Simulation summary

Rb2HgI4 (P2_1/m, monoclinic) was studied in r2SCAN+rVV10, where its V_zz at the Hg nucleus equals 4.01 ×10²¹ V/m², its (V_xx − V_yy)/V_zz at the Hg site equals 0.32, its magnitude of e²qQ/h at the Hg site equals 37.5 MHz and its maximum mercury nuclear quadrupole resonance (NQR) frequency equals 19.1 MHz.

La4Ag2C (C2/m) was studied in r2SCAN meta-GGA, where its ω_p equals 1.93 eV, its root mean square (RMS) electron velocity on the Fermi surface equals 2.43 ×10⁵ m/s, its ρλ equals 34.3 ×10⁻¹⁶ Ω m², its smallest intraband plasma frequency equals 1.76 eV, its Drude plasma energy (maximum over directions) equals 2.10 eV and its electrical resistivity times electron mean free path (ρ·λ) for transport along the best axis equals 29.3 ×10⁻¹⁶ Ω m².

amorphous Ge38Sb25Se37 (at.%) was studied in r2SCAN with HSE06's shift (remark: a learned potential made the glass; this method failed a lab check: Tauc gap, between like materials), where its calculated Tauc optical gap equals 0.434 eV.

SrAg2SiS4 (I222, orthorhombic) was studied in r2SCAN meta-GGA, where its Si rms displacement from equilibrium along a, ⟨u_a²⟩^(1/2), at 298 K equals 0.091 angstrom, its RMS atomic displacement (Si, b axis, 298 K) equals 0.097 angstrom, its 298 K rms displacement ⟨u_c²⟩^(1/2) of silicon atoms equals 0.098 angstrom, its S rms displacement from equilibrium along a, ⟨u_a²⟩^(1/2), at 298 K equals 0.105 angstrom, its RMS atomic displacement (S, b axis, 298 K) equals 0.111 angstrom and its 298 K rms displacement ⟨u_c²⟩^(1/2) of sulfur atoms equals 0.121 angstrom.